Formula; Case; Theory; Result
gas-phase reaction WO(NH2)3F + NH3 → WO(NH2)4 + HF; -; ωB97X-D3(BJ); "W-F distance (reacting bond in the first reactant) 1.97 Å; W-F Mayer bond order (reacting bond in the first reactant) 0.73; Hirshfeld charge on the W in the first reactant 0.78 e; H-N distance (reacting bond in the second reactant) 1.01 Å; H-N Mayer bond order (reacting bond in the second reactant) 1.00"
saddle point for the gas-phase WOF4 + CH3SH → WO(CH3S)F3 + HF protonolysis reaction; reaction path with spin multiplicity 1; ωB97X-D3(BJ); "W-F distance (breaking bond) 2.18 Å; W-F Mayer bond order (breaking bond) 0.42; H-S distance (breaking bond) 1.56 Å; H-S Mayer bond order (breaking bond) 0.58; W-S distance (forming bond) 2.51 Å; W-S Mayer bond order (forming bond) 0.74"